With r²SCAN, we obtain for Bi2MgSnO6 (space group P21/c) a bulk over shear modulus of 2.11, a longitudinal sound speed of 5.28 km/s, a transverse sound speed of 2.84 km/s, a mean sound speed of 3.17 km/s, a Debye temperature of 404 K and a minimum lattice thermal conductivity of 1.1 W/(m K). Calculations on AgCa3O (space group Pm-3m) with r²SCAN (remark: metallic, and in good metals electrons carry most of the heat) yield a bulk over shear modulus of 1.85, a longitudinal sound speed of 4.99 km/s, a transverse sound speed of 2.79 km/s, a mean sound speed of 3.11 km/s, a Debye temperature of 329 K and a minimum lattice thermal conductivity of 0.74 W/(m K). With r²SCAN, we obtain for Ga2NiZr6 (space group P-62m) (remark: metallic, and in good metals electrons carry most of the heat) a bulk over shear modulus of 2.09, a longitudinal sound speed of 5.19 km/s, a transverse sound speed of 2.81 km/s, a mean sound speed of 3.13 km/s, a Debye temperature of 344 K and a minimum lattice thermal conductivity of 0.82 W/(m K). Calculations on Zr3GeB (space group Cmcm) with r²SCAN (remark: metallic, and in good metals electrons carry most of the heat) yield a bulk over shear modulus of 1.84, a longitudinal sound speed of 5.92 km/s, a transverse sound speed of 3.32 km/s, a mean sound speed of 3.70 km/s, a Debye temperature of 418 K and a minimum lattice thermal conductivity of 1.0 W/(m K). With r2SCAN+rVV10, we obtain for CuS2O5 (space group C2/c) a bulk over shear modulus of 2.39, a longitudinal sound speed of 3.33 km/s, a transverse sound speed of 1.73 km/s, a mean sound speed of 1.93 km/s, a Debye temperature of 242 K and a minimum lattice thermal conductivity of 0.67 W/(m K). Calculations on VZrBa2O6 (space group I4/mmm) with r2SCAN+U yield a bulk over shear modulus of 1.61, a longitudinal sound speed of 6.94 km/s, a transverse sound speed of 4.04 km/s, a mean sound speed of 4.48 km/s, a Debye temperature of 560 K and a minimum lattice thermal conductivity of 1.5 W/(m K). Calculations on Ni18Bi3AsS16 (space group I4/mmm) with r²SCAN (remark: metallic, and in good metals electrons carry most of the heat) yield a bulk over shear modulus of 2.43, a longitudinal sound speed of 5.42 km/s, a transverse sound speed of 2.79 km/s, a mean sound speed of 3.13 km/s, a Debye temperature of 380 K and a minimum lattice thermal conductivity of 1.0 W/(m K). Calculations on Sr4AgAu3 (space group Pmm2) with r²SCAN (remark: metallic, and in good metals electrons carry most of the heat) yield a bulk over shear modulus of 2.19, a longitudinal sound speed of 2.95 km/s, a transverse sound speed of 1.57 km/s, a mean sound speed of 1.75 km/s, a Debye temperature of 168 K and a minimum lattice thermal conductivity of 0.35 W/(m K). Calculations on Sc12C5S (space group C2/m) with r²SCAN (remark: metallic, and in good metals electrons carry most of the heat) yield a bulk over shear modulus of 2.01, a longitudinal sound speed of 6.58 km/s, a transverse sound speed of 3.60 km/s, a mean sound speed of 4.02 km/s, a Debye temperature of 454 K and a minimum lattice thermal conductivity of 1.1 W/(m K). With r²SCAN, we obtain for La2RuIr3 (space group P63/mmc) (remark: metallic, and in good metals electrons carry most of the heat) a bulk over shear modulus of 3.07, a longitudinal sound speed of 4.27 km/s, a transverse sound speed of 2.04 km/s, a mean sound speed of 2.29 km/s, a Debye temperature of 256 K and a minimum lattice thermal conductivity of 0.65 W/(m K). Calculations on Mn2FeZn (space group P4mm) with r²SCAN (remark: metallic, and in good metals electrons carry most of the heat) yield a bulk over shear modulus of 1.41, a longitudinal sound speed of 4.97 km/s, a transverse sound speed of 3.00 km/s, a mean sound speed of 3.31 km/s, a Debye temperature of 414 K and a minimum lattice thermal conductivity of 1.1 W/(m K). With r²SCAN, we obtain for IrMn4Zr5 (space group P4/mmm) (remark: metallic, and in good metals electrons carry most of the heat) a bulk over shear modulus of 1.99, a longitudinal sound speed of 4.58 km/s, a transverse sound speed of 2.51 km/s, a mean sound speed of 2.80 km/s, a Debye temperature of 314 K and a minimum lattice thermal conductivity of 0.76 W/(m K). Calculations on Sn8Mg8La5 (space group C2/m) with r²SCAN (remark: metallic, and in good metals electrons carry most of the heat) yield a bulk over shear modulus of 1.48, a longitudinal sound speed of 4.39 km/s, a transverse sound speed of 2.61 km/s, a mean sound speed of 2.89 km/s, a Debye temperature of 283 K and a minimum lattice thermal conductivity of 0.58 W/(m K). With r²SCAN, we obtain for AgSO3F (space group P21) a bulk over shear modulus of 3.72, a longitudinal sound speed of 3.23 km/s, a transverse sound speed of 1.44 km/s, a mean sound speed of 1.62 km/s, a Debye temperature of 201 K and a minimum lattice thermal conductivity of 0.59 W/(m K). Calculations on YMoGe3 (space group P63/mmc) with r²SCAN (remark: metallic, and in good metals electrons carry most of the heat) yield a bulk over shear modulus of 2.55, a longitudinal sound speed of 5.15 km/s, a transverse sound speed of 2.61 km/s, a mean sound speed of 2.93 km/s, a Debye temperature of 327 K and a minimum lattice thermal conductivity of 0.81 W/(m K). Calculations on SnNi2As (space group Pmmn) with r²SCAN (remark: metallic, and in good metals electrons carry most of the heat) yield a bulk over shear modulus of 2.63, a longitudinal sound speed of 4.97 km/s, a transverse sound speed of 2.50 km/s, a mean sound speed of 2.80 km/s, a Debye temperature of 335 K and a minimum lattice thermal conductivity of 0.90 W/(m K). With r²SCAN, we obtain for GaZn2Ru (space group P21/m) (remark: metallic, and in good metals electrons carry most of the heat) a bulk over shear modulus of 2.65, a longitudinal sound speed of 4.91 km/s, a transverse sound speed of 2.46 km/s, a mean sound speed of 2.76 km/s, a Debye temperature of 342 K and a minimum lattice thermal conductivity of 0.95 W/(m K). With r²SCAN, we obtain for InAu4Cu3 (space group I4/mmm) (remark: metallic, and in good metals electrons carry most of the heat) a bulk over shear modulus of 6.58, a longitudinal sound speed of 3.43 km/s, a transverse sound speed of 1.22 km/s, a mean sound speed of 1.39 km/s, a Debye temperature of 165 K and a minimum lattice thermal conductivity of 0.52 W/(m K). Calculations on TaZrP (space group Pnma) with r²SCAN (remark: metallic, and in good metals electrons carry most of the heat) yield a bulk over shear modulus of 1.73, a longitudinal sound speed of 5.83 km/s, a transverse sound speed of 3.33 km/s, a mean sound speed of 3.70 km/s, a Debye temperature of 429 K and a minimum lattice thermal conductivity of 1.1 W/(m K). Calculations on RuNb2Te4 (space group C2/m) with r²SCAN (remark: metallic, and in good metals electrons carry most of the heat) yield a bulk over shear modulus of 1.82, a longitudinal sound speed of 4.34 km/s, a transverse sound speed of 2.44 km/s, a mean sound speed of 2.72 km/s, a Debye temperature of 284 K and a minimum lattice thermal conductivity of 0.63 W/(m K). With r2SCAN+U, we obtain for Cr2(PO4)I (space group P21/c) a bulk over shear modulus of 2.27, a longitudinal sound speed of 5.64 km/s, a transverse sound speed of 2.97 km/s, a mean sound speed of 3.32 km/s, a Debye temperature of 397 K and a minimum lattice thermal conductivity of 1.0 W/(m K). With r²SCAN, we obtain for RuMoP2 (space group P63/mmc) (remark: metallic, and in good metals electrons carry most of the heat) a bulk over shear modulus of 2.26, a longitudinal sound speed of 6.94 km/s, a transverse sound speed of 3.66 km/s, a mean sound speed of 4.10 km/s, a Debye temperature of 503 K and a minimum lattice thermal conductivity of 1.4 W/(m K). Calculations on V2Tl4O7 (space group P-3m1) with r²SCAN yield a bulk over shear modulus of 2.56, a longitudinal sound speed of 2.78 km/s, a transverse sound speed of 1.41 km/s, a mean sound speed of 1.58 km/s, a Debye temperature of 179 K and a minimum lattice thermal conductivity of 0.45 W/(m K). Calculations on PtYCaSi3 (space group Imm2) with r²SCAN (remark: metallic, and in good metals electrons carry most of the heat) yield a bulk over shear modulus of 2.21, a longitudinal sound speed of 5.26 km/s, a transverse sound speed of 2.79 km/s, a mean sound speed of 3.12 km/s, a Debye temperature of 344 K and a minimum lattice thermal conductivity of 0.83 W/(m K).